Simulation summary

Q: What does r2SCAN molecular dynamics give for one impact of a neutral 50 eV Ar atom on amorphous SiO2 slab bearing 1.4 free OH groups per square nanometer (incident at 30° from the normal, on a line that passes 1.84 Å from O 1.0 Å below the top and 1.53 Å from O 2.8 Å below the top, slab at 0 K, depths below the host's highest atom, negative above it) (remark: one trajectory, not a mean; a learned potential made the glass)?
A: The kinetic energy of the projectile at t = 26.4 fs is 46.40 eV, the kinetic energy of the projectile at t = 30.8 fs is 45.49 eV, the kinetic energy of the projectile at t = 48.3 fs is 43.46 eV, the kinetic energy of the projectile at t = 69.2 fs is 25.62 eV, the kinetic energy of the projectile at t = 80.6 fs is 13.27 eV and the kinetic energy of the projectile at t = 93.1 fs is 8.48 eV.

Task: estimate the r2SCAN+rVV10 result for the etch step HCl(g) → Cl (on 2 Zn) + H (on 1 O) (HCl splitting its H-Cl bond, starting over In and O) on bare amorphous InGaZnO4 (1.16 nm² cell) (remark: not checked against measurements; one patch of a glass that a learned potential made).
Answer: reaction energy referenced to the separated reactants -2.61 eV

Task: estimate the r2SCAN+rVV10 result for a C atom (bonded to 2 O and C, and to O of the surface) of intact adsorbed acetic acid on clean monoclinic HfO2(001) slab (coverage 0.95 per nm²) (remark: the surface is metastable, as it has a lower form; at best metastable, as a reacted form is lower; a bond of the surface opens).
Answer: shortest C-O bond distance 1.35 angstrom, distance from C to its farthest bonded O neighbor 1.49 angstrom, C–C bond length 1.50 angstrom, adsorbate–substrate bond distance d(C–O) 1.41 angstrom and Δz above the uppermost heavy atom of the adsorbate-free surface 0.9 angstrom

Q: What does rev-vdW-DF2 give for the transfer of one hydrogen atom from NH3* to the surface, leaving NH2*, on Ru(0001) initially covered with 1.9 EtCp groups/nm² (1.59 nm² cell)?
A: The N-H bond length in the transition state (breaking bond) is 1.55 angstrom, the rigid-slab imaginary frequency at the first-order saddle point, given as a positive number is 1168 1/cm, the q_Bader(ads) at the TS is -0.30 e and the ΔE_ZPE‡ for the forward reaction is -0.26 eV.